1. Ti2AuZn (space group I4/mmm), on the lattice of Ti2PdZn: r2SCAN theoretical band gap 0.00 eV
2. tetragonal Zn2CuTa (space group #99): r2SCAN+SOC theoretical band gap 0.00 eV
3. trigonal GeSi2 (space group #156): HSEsol theoretical band gap 1.03 eV
4. D022 Ni3V (space group #139): PBEsol+SOC theoretical band gap 0.00 eV
5. B1 CaSe: PBE0-1/3 theoretical band gap 4.22 eV [measured: band gap = 3.85 eV (NaCl type, single crystal, 2 K, indirect, X conduction band to Gamma valence band)]
6. MoV2 (space group Fd-3m): HSE06 theoretical band gap 0.00 eV
7. Mg2HfGe3O10 (space group Cm): HSE06 theoretical band gap 4.66 eV
8. monoclinic Sn3Ca2O8 (space group #12): HSE06 theoretical band gap 4.37 eV
9. tetragonal VNO (space group #109), constrained to the NbNO lattice: r2SCAN+rVV10 theoretical band gap 0.72 eV
10. Al2AsSb (space group P3m1), -0.5% biaxial strain in the (0001) plane: PBE0 theoretical band gap 1.60 eV
11. cubic Ir3RuSr8 (space group #221): HSE06 theoretical band gap 0.00 eV
12. Ga2Al3P5 (space group Imm2), on the lattice of Ga2Al3As5: DD-r2SCANH theoretical band gap 2.55 eV
13. tetragonal NiTa (space group #129), (001) in-plane biaxial strain of -0.75%: r2SCAN+SOC theoretical band gap 0.00 eV
14. B2 CoGa (space group Pm-3m), at 3 GPa: HSE06 theoretical band gap 0.00 eV
15. orthorhombic LuScTe3 (space group #36): HSE06+D3(BJ) theoretical band gap 0.99 eV
16. Mo2CGe (space group R3m), on the lattice of V2CGe: HSE12 theoretical band gap 0.00 eV
17. monoclinic Ag2Te2Se (space group #12), under +1.2% shear between [100] and [010]: PBEsol theoretical band gap 0.00 eV
18. trigonal NiCrSe2 (space group #162), constrained to the TiCrSe2 lattice: PBEsol theoretical band gap 0.00 eV
19. cubic SnInCu4 (space group #216): HSE06 theoretical band gap 0.00 eV
20. half-Heusler SnPdHf, (111) in-plane biaxial strain of +2.4%: LDA theoretical band gap 0.18 eV
21. CaF2 (space group Fm-3m), started as Immm: LDA theoretical band gap 7.37 eV [measured: band gap = 12.0 eV (approximate value)]
22. SnZrCl6 (space group R-3), +1.6% uniaxial strain along [0001]: DD-r2SCANH theoretical band gap 4.11 eV
23. hexagonal AlHf4C2As (space group #187), constrained to the Hf4SnC2As lattice: PBEsol theoretical band gap 0.00 eV
24. tetragonal AlZn3Ca (space group #107), constrained to the SrZn3Al lattice: LDA theoretical band gap 0.00 eV
25. monoclinic TlKTeSe4 (space group #8), (001) in-plane biaxial strain of +1.6%: HSE06 theoretical band gap 1.39 eV
26. Ca2HfZrSbP3 (space group Pm), -0.5% biaxial strain in the (001) plane: HSE06 theoretical band gap 0.00 eV
27. rhombohedral Al5In2As7 (space group #160), constrained to the In2Al5P7 lattice: LDA theoretical band gap 0.71 eV
28. rhombohedral In7P5Sb2 (space group #160): HSE06 theoretical band gap 0.00 eV
29. monoclinic PdPtSe4 (space group #12), (100) in-plane biaxial strain of -0.75%: HISS theoretical band gap 0.00 eV
30. orthorhombic AlBNP (space group #25): HISS theoretical band gap 0.00 eV
31. Si6GeC5 (space group P31m), +4.5% shear strain between [1-100] and [0001]: HSE06 theoretical band gap 2.16 eV
32. cubic TiZn6O8 (space group #225): B1WC theoretical band gap 2.95 eV